Simulation summary

| compound | space group | system | theory | density of states N(E) averaged over approximately EF ± 0.4 eV [states/eV per atom] |
|---|---|---|---|---|
| Hf4CN3 | P4/mmm | neutral N vacancy (site 1 of 2), 32-atom cell | HSEsol | 0.261 |